Relaxed structures from a DFT study of Sb on As's site at the Ga core of the perfect 60° dislocation in GaAs (F-43m)

They can include metastable forms and reference structures, such as a clean host or a free molecule. Learned potentials proposed many of the starting structures, and made any amorphous part.

The defect in the dipole's cell (As287Ga288Sb, charge -2), relaxed in r2SCAN:
576
Lattice="18.9511 -19.7375 -0.8986 22.6495 19.7375 0.508 0 0 16.0337" pbc="T T T"
As 24.757 -0.431 -0.214
As 23.001 -3.713 0.014
Ga 18.331 -2.881 0
Ga 25.302 -2.856 0.015
Ga 23.172 -6.172 0.142
As 16.096 -3.757 0.086
As 20.647 -16.858 0.206
Ga 23.023 -16.025 0.205
As 23.185 -13.559 0.235
As 25.6 -10.277 0.231
Ga 20.919 -9.455 0.222
As 20.866 -6.996 0.163
As 27.95 -6.927 0.207
Ga 16.262 -6.198 0.224
Sb 30.385 -3.349 0.168
Ga 16.119 -16.04 0.261
As 16.273 -13.586 0.324
Ga 25.548 -12.765 0.252
Ga 18.572 -12.744 0.264
As 18.617 -10.289 0.266
Ga 27.944 -9.436 0.271
Ga 30.311 -6.045 0.274
Ga 14.061 -9.486 0.386
As 14.008 -7.062 0.39
Ga 11.645 -3.02 0.415
As 11.14 -0.645 0.388
As 11.78 -10.292 0.512
Ga 33.064 -2.655 0.466
Ga 9.472 -6.371 0.622
As 33.648 -0.275 0.626
Ga 35.992 0.432 0.643
As 7.16 -7.048 0.728
As 9.472 -3.988 0.743
As 40.45 -0.435 0.652
As 36.473 2.864 0.828
Ga 5.175 -2.854 0.875
Ga 1.211 0.442 1.042
Ga 32.104 3.959 1.013
Ga 34.429 7.037 0.958
As 5.717 -0.437 1.071
Ga 8.139 0.332 1.067
As 8.823 2.746 1.138
As 32.121 6.355 1.062
Ga 30.251 0.856 1.186
Ga 29.809 10.279 1.171
As 29.831 3.242 1.268
Ga 11.357 3.455 1.267
As 11.314 6.006 1.252
Ga 13.652 6.928 1.33
Ga 27.546 7.1 1.283
As 13.657 9.447 1.276
As 27.51 9.518 1.282
Ga 16.004 10.272 1.349
As 16.071 12.758 1.346
Ga 25.332 13.595 1.345
Ga 25.451 3.735 1.429
As 18.404 6.151 1.416
As 25.305 6.187 1.376
Ga 20.713 6.98 1.416
As 20.67 9.443 1.382
Ga 22.975 10.281 1.36
As 23.029 12.739 1.381
Ga 18.431 13.561 1.391
As 18.638 16.023 1.445
As 25.509 16.047 1.417
As 14.443 -0.545 1.546
As 16.25 2.834 1.47
As 23.206 2.864 1.532
Ga 18.554 3.684 1.505
Ga 21.008 16.867 1.458
Ga 16.672 0.385 1.674
As 21.343 -0.441 1.767
As 28.219 -0.269 1.835
Ga 23.598 0.42 1.761
As 19.51 -3.72 2.027
Ga 21.785 -2.881 1.989
As 26.572 -3.639 2.074
Ga 14.93 -2.931 2.073
Ga 19.532 -16.024 2.219
Ga 22.033 -12.733 2.24
As 22.088 -10.268 2.229
Ga 24.418 -9.448 2.224
As 17.413 -7.02 2.228
As 24.385 -6.973 2.161
Ga 19.69 -6.175 2.16
Ga 26.712 -6.116 2.185
Ga 28.864 -2.641 2.187
As 17.203 -16.884 2.253
As 19.705 -13.565 2.26
Ga 15.16 -12.746 2.34
As 29.118 -10.314 2.294
Ga 17.472 -9.468 2.275
As 31.485 -6.899 2.318
As 15.189 -10.307 2.374
Ga 12.867 -6.269 2.412
Ga 33.864 -6.111 2.442
As 12.748 -3.855 2.399
Ga 10.633 -9.526 2.54
As 34.058 -3.633 2.503
Ga 32.328 0.686 2.525
As 10.611 -7.125 2.599
Ga 36.478 -2.859 2.565
As 37.008 -0.431 2.662
Ga 39.371 0.415 2.67
Ga 6.075 -6.207 2.758
Ga 8.464 -3.093 2.79
Ga 35.406 3.754 2.841
As 6.163 -3.774 2.854
As 35.521 6.188 2.936
As 2.285 -0.412 3.041
As 33.127 3.012 2.96
As 9.056 -0.726 3.094
Ga 4.658 0.438 3.075
As 5.207 2.867 3.105
Ga 7.653 3.623 3.137
Ga 30.981 7.108 3.095
As 7.758 6.115 3.162
Ga 10.138 6.897 3.235
As 30.96 9.515 3.153
As 12.667 2.707 3.311
Ga 28.731 3.956 3.271
As 28.686 6.36 3.286
Ga 12.493 10.32 3.268
Ga 26.388 10.319 3.301
As 26.423 12.753 3.336
Ga 13.146 0.235 3.428
Ga 14.988 3.637 3.431
As 14.878 6.122 3.36
As 21.878 6.16 3.43
Ga 17.208 6.965 3.406
Ga 24.16 7.005 3.382
As 17.181 9.442 3.363
As 24.11 9.457 3.36
Ga 19.512 10.263 3.385
As 19.577 12.728 3.394
Ga 21.905 13.565 3.394
Ga 24.441 16.893 3.438
As 19.762 2.857 3.538
As 26.569 2.95 3.475
Ga 22.039 3.702 3.517
As 22.109 16.023 3.453
As 17.888 -0.448 3.729
Ga 20.148 0.409 3.73
As 24.803 -0.412 3.811
Ga 27.022 0.539 3.754
As 22.998 -3.704 4.028
Ga 18.33 -2.882 4.01
Ga 25.298 -2.85 4.029
Ga 23.175 -6.166 4.149
As 16.095 -3.758 4.096
As 20.648 -16.856 4.214
Ga 23.025 -16.023 4.213
As 23.188 -13.556 4.243
As 25.605 -10.269 4.239
Ga 20.919 -9.453 4.23
As 20.868 -6.993 4.172
As 27.955 -6.909 4.212
Ga 16.261 -6.2 4.232
As 30.322 -3.408 4.197
Ga 16.099 -16.046 4.263
As 16.263 -13.589 4.33
Ga 25.551 -12.76 4.26
Ga 18.566 -12.746 4.27
As 18.616 -10.289 4.274
Ga 27.952 -9.427 4.277
Ga 30.295 -5.96 4.272
Ga 14.059 -9.49 4.393
As 14.007 -7.066 4.398
Ga 11.646 -3.021 4.424
As 11.143 -0.645 4.397
As 11.778 -10.3 4.52
Ga 32.879 -2.689 4.468
Ga 9.473 -6.372 4.631
As 33.412 -0.256 4.566
Ga 35.851 0.438 4.631
As 7.161 -7.05 4.738
As 40.452 -0.437 4.661
As 9.472 -3.988 4.752
As 36.437 2.86 4.826
Ga 5.177 -2.855 4.884
Ga 32.132 3.945 4.993
Ga 34.43 7.028 4.963
As 5.722 -0.439 5.078
Ga 8.143 0.331 5.075
Ga 1.213 0.444 5.051
As 8.824 2.745 5.147
As 32.12 6.341 5.07
As 29.88 3.146 5.23
Ga 29.812 10.278 5.182
Ga 11.357 3.454 5.276
As 11.314 6.005 5.261
Ga 13.653 6.923 5.341
Ga 27.547 7.106 5.301
As 13.661 9.441 5.289
As 27.511 9.521 5.298
As 18.404 6.149 5.426
As 25.302 6.201 5.395
Ga 20.712 6.979 5.429
As 20.67 9.441 5.392
Ga 16.006 10.274 5.357
Ga 22.975 10.28 5.371
As 23.031 12.737 5.39
As 16.07 12.76 5.352
Ga 18.432 13.558 5.4
Ga 25.334 13.592 5.358
As 25.512 16.044 5.427
As 16.25 2.834 5.48
As 23.199 2.866 5.547
Ga 18.555 3.684 5.516
Ga 25.433 3.755 5.467
As 18.646 16.019 5.459
Ga 21.013 16.864 5.469
As 14.442 -0.546 5.556
Ga 16.669 0.384 5.686
As 21.349 -0.438 5.778
As 28.254 -0.348 5.801
Ga 23.606 0.423 5.768
As 19.509 -3.718 6.037
Ga 21.783 -2.879 6.002
Ga 30.252 0.911 6.048
As 26.599 -3.644 6.071
Ga 14.928 -2.933 6.082
Ga 28.953 -2.754 6.135
Ga 19.525 -16.024 6.223
Ga 22.032 -12.733 6.247
As 22.088 -10.267 6.236
Ga 24.419 -9.447 6.232
As 17.414 -7.018 6.237
As 24.385 -6.972 6.169
Ga 19.692 -6.173 6.168
Ga 26.713 -6.121 6.193
As 17.189 -16.884 6.254
As 19.702 -13.565 6.267
As 29.118 -10.309 6.301
Ga 17.473 -9.466 6.284
As 31.476 -6.875 6.306
Ga 15.166 -12.741 6.351
As 15.191 -10.303 6.383
Ga 12.866 -6.272 6.421
Ga 33.857 -6.107 6.443
As 12.747 -3.858 6.407
Ga 10.633 -9.532 6.549
As 34.02 -3.623 6.474
As 10.61 -7.13 6.607
Ga 36.457 -2.854 6.554
As 36.954 -0.421 6.631
Ga 39.343 0.418 6.654
Ga 32.568 0.708 6.699
Ga 6.075 -6.209 6.768
Ga 8.465 -3.095 6.799
As 6.164 -3.777 6.863
Ga 35.441 3.772 6.858
As 35.527 6.2 6.949
As 2.296 -0.412 7.043
As 33.153 3.07 6.983
As 9.055 -0.728 7.103
Ga 4.666 0.44 7.079
As 5.21 2.869 7.112
Ga 7.655 3.625 7.145
Ga 30.992 7.098 7.107
As 7.76 6.117 7.17
Ga 10.139 6.899 7.242
As 30.961 9.505 7.161
As 12.665 2.705 7.319
Ga 28.766 3.91 7.265
As 28.706 6.32 7.28
Ga 12.489 10.333 7.264
Ga 26.392 10.311 7.32
As 26.425 12.747 7.35
Ga 13.142 0.233 7.437
Ga 14.986 3.634 7.44
As 14.877 6.12 7.369
As 21.879 6.159 7.442
Ga 17.206 6.963 7.414
Ga 24.159 7.01 7.401
As 17.182 9.439 7.369
As 24.11 9.46 7.374
Ga 19.511 10.26 7.393
As 19.578 12.724 7.4
Ga 21.906 13.563 7.402
Ga 24.445 16.895 7.444
As 19.762 2.858 7.55
As 26.595 2.92 7.472
Ga 22.039 3.701 7.536
As 22.115 16.02 7.46
As 17.891 -0.447 7.738
Ga 20.152 0.41 7.741
As 24.823 -0.425 7.811
Ga 27.053 0.501 7.767
As 23.011 -3.703 8.032
Ga 18.327 -2.882 8.018
Ga 25.321 -2.863 8.037
As 16.093 -3.759 8.104
As 20.646 -16.855 8.217
Ga 23.024 -16.022 8.218
As 23.188 -13.555 8.25
As 25.606 -10.269 8.247
Ga 20.921 -9.452 8.239
As 20.869 -6.991 8.18
As 27.958 -6.91 8.221
Ga 16.26 -6.2 8.241
Ga 23.177 -6.166 8.158
As 30.344 -3.426 8.196
Ga 16.109 -16.043 8.277
As 16.266 -13.586 8.341
Ga 25.552 -12.759 8.267
Ga 18.569 -12.745 8.28
As 18.617 -10.288 8.283
Ga 27.953 -9.427 8.286
Ga 30.305 -5.976 8.283
Ga 14.059 -9.491 8.403
As 14.006 -7.066 8.407
Ga 11.644 -3.024 8.433
As 11.14 -0.649 8.407
As 11.777 -10.301 8.53
Ga 32.899 -2.732 8.481
Ga 9.472 -6.376 8.64
As 40.454 -0.436 8.638
As 7.16 -7.058 8.746
As 33.521 -0.314 8.67
Ga 35.929 0.436 8.667
As 9.471 -3.992 8.761
As 36.448 2.866 8.847
Ga 5.179 -2.853 8.891
Ga 1.215 0.445 9.043
Ga 32.128 3.942 9.04
Ga 34.431 7.026 8.98
As 5.723 -0.437 9.087
Ga 8.143 0.332 9.084
As 32.121 6.339 9.09
As 8.824 2.747 9.155
Ga 29.812 10.268 9.191
As 29.886 3.118 9.266
Ga 11.356 3.454 9.284
As 11.314 6.006 9.268
Ga 13.651 6.928 9.346
Ga 27.57 7.054 9.316
As 13.656 9.449 9.29
As 27.52 9.483 9.304
As 16.069 12.757 9.349
As 18.402 6.149 9.434
As 25.311 6.185 9.399
Ga 20.709 6.979 9.437
As 20.669 9.441 9.4
Ga 16.004 10.272 9.359
Ga 22.972 10.281 9.382
As 23.031 12.738 9.399
Ga 18.429 13.557 9.401
Ga 25.331 13.599 9.363
As 18.637 16.02 9.446
As 25.514 16.049 9.433
As 16.248 2.832 9.488
Ga 18.551 3.684 9.525
Ga 25.463 3.737 9.481
Ga 21.01 16.865 9.466
As 14.439 -0.547 9.563
As 23.219 2.861 9.553
Ga 16.666 0.383 9.691
As 21.365 -0.436 9.781
As 28.278 -0.351 9.826
Ga 23.63 0.419 9.781
As 19.511 -3.717 10.042
Ga 21.786 -2.879 10.004
As 26.604 -3.647 10.083
Ga 14.927 -2.934 10.09
Ga 28.962 -2.761 10.127
Ga 30.294 0.883 10.106
Ga 19.535 -16.021 10.231
As 22.09 -10.266 10.245
Ga 24.421 -9.447 10.241
As 17.415 -7.018 10.245
As 24.387 -6.972 10.178
Ga 19.692 -6.172 10.176
Ga 26.715 -6.123 10.202
As 17.204 -16.881 10.264
As 19.707 -13.563 10.275
Ga 22.036 -12.731 10.255
As 29.117 -10.312 10.31
Ga 17.474 -9.465 10.293
As 31.477 -6.882 10.321
Ga 15.167 -12.74 10.363
As 15.191 -10.303 10.392
Ga 12.864 -6.273 10.43
Ga 33.863 -6.13 10.449
As 12.746 -3.859 10.417
As 34.043 -3.657 10.48
Ga 10.631 -9.534 10.56
As 10.609 -7.133 10.616
Ga 36.479 -2.867 10.559
As 37.044 -0.442 10.632
Ga 39.4 0.418 10.653
Ga 32.616 0.708 10.742
Ga 6.074 -6.208 10.773
Ga 8.464 -3.094 10.807
As 6.163 -3.775 10.871
Ga 35.441 3.773 10.882
As 2.287 -0.408 11.046
As 33.154 3.075 11.023
As 35.528 6.2 10.964
As 9.054 -0.727 11.111
Ga 4.66 0.44 11.085
As 5.207 2.869 11.119
Ga 30.988 7.092 11.129
Ga 7.653 3.624 11.152
As 7.759 6.117 11.178
As 30.959 9.5 11.173
As 12.665 2.706 11.327
As 28.719 6.271 11.304
Ga 10.138 6.897 11.251
Ga 12.489 10.328 11.274
Ga 26.388 10.316 11.308
As 26.423 12.751 11.348
Ga 13.143 0.234 11.445
Ga 14.986 3.635 11.446
Ga 28.816 3.843 11.376
As 14.877 6.12 11.374
As 21.879 6.157 11.446
Ga 17.206 6.965 11.421
Ga 24.162 7 11.406
As 17.18 9.441 11.376
As 24.111 9.454 11.377
Ga 19.51 10.262 11.4
As 19.576 12.727 11.404
Ga 21.904 13.567 11.408
Ga 24.444 16.897 11.449
As 26.608 2.913 11.492
Ga 22.044 3.7 11.538
As 22.114 16.024 11.46
As 19.764 2.857 11.552
As 17.889 -0.448 11.74
Ga 20.148 0.408 11.737
As 24.841 -0.421 11.823
Ga 27.083 0.503 11.812
As 23.002 -3.706 12.034
Ga 18.329 -2.883 12.025
Ga 25.306 -2.863 12.042
As 16.094 -3.759 12.112
As 20.651 -16.854 12.227
Ga 23.026 -16.022 12.228
Ga 20.921 -9.453 12.247
As 20.869 -6.993 12.188
As 27.958 -6.912 12.231
Ga 16.259 -6.201 12.249
Ga 23.176 -6.168 12.167
As 30.343 -3.419 12.182
Ga 16.117 -16.042 12.286
As 16.272 -13.586 12.349
As 23.189 -13.555 12.259
Ga 25.552 -12.76 12.276
Ga 18.573 -12.744 12.288
As 18.618 -10.288 12.291
As 25.606 -10.27 12.256
Ga 27.953 -9.429 12.297
Ga 30.301 -5.969 12.293
Ga 14.056 -9.494 12.413
As 14.005 -7.069 12.416
Ga 11.645 -3.021 12.441
As 11.14 -0.646 12.416
As 11.773 -10.308 12.54
Ga 32.932 -2.749 12.478
Ga 9.472 -6.373 12.647
As 33.663 -0.37 12.612
As 40.466 -0.435 12.658
Ga 36.018 0.424 12.651
As 7.16 -7.05 12.752
As 9.471 -3.989 12.769
Ga 5.174 -2.853 12.899
As 36.464 2.863 12.858
Ga 34.419 7.016 12.995
As 5.715 -0.436 13.095
Ga 8.138 0.331 13.092
Ga 1.221 0.445 13.058
Ga 32.078 3.911 13.087
As 32.111 6.316 13.106
As 8.822 2.746 13.163
Ga 29.809 10.277 13.196
Ga 11.355 3.453 13.292
As 11.313 6.004 13.277
Ga 27.551 7.093 13.292
As 13.661 9.438 13.295
As 27.511 9.512 13.294
As 29.897 2.962 13.372
As 18.403 6.151 13.441
As 25.31 6.178 13.402
Ga 13.652 6.922 13.353
Ga 20.712 6.98 13.443
As 20.668 9.443 13.407
Ga 16.006 10.27 13.37
Ga 22.974 10.282 13.385
As 23.028 12.74 13.405
As 16.071 12.754 13.364
Ga 18.433 13.554 13.41
Ga 25.331 13.596 13.369
As 25.508 16.048 13.441
As 16.25 2.834 13.495
Ga 18.554 3.684 13.529
Ga 25.462 3.723 13.5
As 18.658 16.015 13.452
Ga 21.022 16.866 13.473
As 14.443 -0.544 13.571
As 23.21 2.862 13.556
Ga 16.671 0.385 13.698
As 21.345 -0.442 13.777
Ga 23.602 0.418 13.769
As 28.301 -0.305 13.85
Ga 21.786 -2.882 14.013
Ga 28.878 -2.691 14.042
As 19.511 -3.719 14.051
As 26.571 -3.656 14.077
Ga 14.93 -2.931 14.098
Ga 19.536 -16.024 14.241
Ga 24.416 -9.452 14.25
As 24.382 -6.979 14.187
Ga 19.691 -6.173 14.185
Ga 26.709 -6.128 14.21
As 17.208 -16.882 14.275
As 19.707 -13.565 14.285
Ga 22.034 -12.734 14.264
As 22.087 -10.27 14.253
As 29.118 -10.314 14.32
Ga 17.475 -9.465 14.301
As 17.414 -7.018 14.253
As 31.487 -6.901 14.319
Ga 15.17 -12.74 14.369
As 15.193 -10.303 14.4
Ga 12.867 -6.269 14.437
As 12.749 -3.855 14.424
Ga 33.868 -6.123 14.465
As 34.08 -3.647 14.49
Ga 10.632 -9.526 14.566
As 10.611 -7.125 14.623
Ga 36.5 -2.865 14.558
Ga 32.68 0.616 14.603
As 37.05 -0.44 14.662
Ga 39.398 0.415 14.673
Ga 30.312 0.77 14.665
Ga 6.073 -6.206 14.781
Ga 8.463 -3.094 14.816
As 6.161 -3.774 14.879
Ga 35.433 3.769 14.89
As 33.167 3.023 15.021
As 35.534 6.197 14.97
As 9.053 -0.726 15.119
As 2.284 -0.409 15.064
Ga 4.657 0.439 15.098
As 5.206 2.867 15.13
Ga 30.973 7.111 15.124
Ga 7.652 3.623 15.162
As 7.758 6.115 15.187
As 30.96 9.517 15.177
As 12.666 2.707 15.335
Ga 28.771 3.964 15.276
As 28.68 6.363 15.288
Ga 10.138 6.897 15.26
Ga 12.494 10.318 15.274
Ga 26.389 10.313 15.318
As 14.877 6.122 15.384
Ga 17.207 6.965 15.43
Ga 24.163 7.005 15.405
As 17.18 9.442 15.388
As 24.11 9.457 15.383
Ga 19.51 10.264 15.41
As 19.576 12.729 15.418
As 26.423 12.75 15.357
Ga 21.904 13.567 15.418
Ga 13.145 0.235 15.453
As 26.617 2.893 15.494
Ga 14.987 3.637 15.455
Ga 22.04 3.699 15.543
As 21.881 6.158 15.453
As 22.108 16.026 15.477
Ga 24.44 16.896 15.461
As 19.762 2.857 15.56
Ga 20.154 0.409 15.748
As 17.893 -0.446 15.75
Ga 27 0.431 15.788
